DFT results

Ag2HfSO6 (No. 225) was studied in DFT (r2SCAN), where its volume equals 10.4 Å³ per atom.
Within r²SCAN+D3(BJ), TaNb2MoS8 (P-6m2) is found to have a density of states within about 0.4 eV of the Fermi level of 0.509 states/eV per atom.